CrGa2MnPd4 (P4/mmm) by r²SCAN → interband part of Im ε(ω) at a photon energy of 3 eV 12, interband part of Im ε(ω) at a photon energy of 5 eV 7.6
Sn3SrZn (I4mm) by r²SCAN → ρ × λ (worst axis) 73.7 ×10⁻¹⁶ Ω m²